First-principles data

Formula & Case & Functional & Remark & Result \\
\hline
aqueous-phase [Al(C$_2$H$_5$O$_7$P$_2$)(OH)(H$_2$O)$_3$]− & octahedral, singlet, ligand bound by 2 phosphoryl O, protonated at alcohol O and phosphoryl O; ligand, in any protonation state: 1-hydroxyethane-1,1-diphosphonate & B3LYP-D4/C-PCM with no outer waters & - & max. harmonic vib. freq. 3833 1/cm \\
amorphous Al$_2$O$_3$ surface with an OH density of 7.2 nm⁻² & reaction O-H* + GaMe3 → O-GaMe2* + CH4 (GaMe3 = trimethylgallium) at a full inhibitor layer of aniline (bound by aniline + OH* → C6H6N* + H2O; 4.5 per nm²), in-plane cell area 1.11 nm², pressure of the gas 10 Pa & transition-state theory on HSE06-D3(BJ)//r2SCAN+rVV10 & not checked against measurements; one patch of a glass that a learned potential made; the slab has a lower form; with estimated vibrations & Arrhenius activation energy of the reaction from the adsorbed state at 250 °C 1.47 eV; log10 of the first-order rate constant for reaction of the adsorbed species, in s⁻¹, at 250 °C -5.6; base-10 logarithm of the reverse rate coefficient in s⁻¹ at 250 °C 2.6; base-10 logarithm of the reactive sticking coefficient, 250 °C -18.6 \\
amorphous In-Ga oxide (In:Ga = 2:1) & O atom (bonded to 2 In and 1 Ga; 2.67 Å from the defect) at interstitial H (charge +1; as a hydroxyl; nearest metals Ga at 2.4 Å, In at 2.4 Å, Ga at 2.6 Å, Ga at 2.6 Å and In at 2.8 Å) & r2SCAN meta-GGA & not checked against measurements; a learned potential made the glass; includes a lasting rearrangement of the glass; without the cell's charged background, about 0.2 eV higher per unit of positive charge; with the core hole its sign may differ & ΔE$_B$(O 1s, initial state) with respect to the pristine-film O average -0.13 eV; defect-induced initial-state shift in the O 1s binding energy of the same atom -0.01 eV \\
t-phase Hf$_{0.5}$Zr$_{0.5}$O$_2$ (P42/nmc) with 9.38% Cd (cation-site basis) and 4.69% compensating O vacancies (O-site basis) & zero external stress, random alloy modelled by one Zr$_{15}$Hf$_{14}$Cd$_3$O$_{61}$ SQS & r2SCAN meta-GGA & not checked against measurements; the tetragonal cell is distorted, and is tetragonal only on average; the cell is held, and may deform if free & ⟨ε$_∞$⟩ 4.82 \\
C + Ne system (two neutral atoms in free space) & lowest electronic state identified & scalar-relativistic r2SCAN & - & highest occupied molecular orbital energy at a separation of 1.3 Å -5.19 eV; highest occupied molecular orbital energy at a separation of 1.4 Å -5.40 eV; highest occupied molecular orbital energy at a separation of 1.5 Å -5.59 eV; highest occupied molecular orbital energy at a separation of 1.6 Å -5.75 eV; highest occupied molecular orbital energy at a separation of 1.8 Å -6.03 eV; highest occupied molecular orbital energy at a separation of 2 Å -6.23 eV \\
gas-phase DEA pathway of YCl$_2$(NCO) with YCl$_2$⁻ as the ionic fragment and NCO as the neutral fragment & - & B2GP-PLYP-D3(BJ)//ωB97X-D3(BJ) & not checked against measurements & reaction threshold energy from thermochemistry at 0 K 3.86 eV \\
solid Ga2(C7H17N2)2Cl2H2 (C7H17N2 has SMILES CN(C)CC(C)(C)C[NH-]) & molecular crystal, space group P21/c, 2 formula units per primitive cell & rev-vdW-DF2 & - & mean r(Ga–Cl) 2.274 Å; mean r(Ga–N) 2.144 Å; closest approach of carbon atoms in different molecules 3.38 Å; smallest intermolecular Cl–H separation 2.90 Å; closest approach of hydrogen atoms in different molecules 2.33 Å; smallest intermolecular Ga–C separation 4.22 Å \\
charge-compensated Y/Ga co-doped polar orthorhombic ZrO$_2$ (Pca2_1) with Y on 3.12% and Ga on 3.12% of cation sites and vacancies on 1.56% of O sites & cell and ions relaxed to zero stress, single Zr$_{30}$YGaO$_{63}$ SQS cell, single-domain state, 1 along the long axis, 3 along P measured from the fluorite phase & r2SCAN meta-GGA & not checked against measurements & piezoelectric coefficient d$_{33}$ -1.3 pm/V; piezoelectric coefficient d$_{31}$ -2.9 pm/V; piezoelectric coefficient d$_{32}$ -2.9 pm/V; piezoelectric coefficient d$_{15}$ -2.6 pm/V; piezoelectric coefficient d$_{24}$ 11.0 pm/V; thin-film piezoelectric coefficient d33,f along c, substrate-clamped -3.08 pm/V \\